Simulation summary

PBEsol predicts that MgMn₂Hg₂Te₅ in Imm2 has a near-Fermi-level density of states (DOS, window half-width ≈ 0.2 eV) of 0.075 states/eV per atom, a spin polarization near the Fermi level of 1.22 % and a maximum local spin moment of 4.223 μB.
HSE06 predicts that Co₂CuIn₄ in C2/m (constrained to the Co₂CuAl₄ lattice) has a near-Fermi-level density of states (DOS, window half-width ≈ 0.2 eV) of 0.212 states/eV per atom, a spin polarization near the Fermi level of -18.31 % and a maximum local spin moment of 1.357 μB.